When a freestanding 2.23-nm-thick (100)-oriented thin film of TaC (Fm-3m) (10-layer slab) is calculated with PBEsol on rescaled r2SCAN geometries (remark: this method missed its lab check on elements' work functions), the workfunction ϕ is 3.79 eV.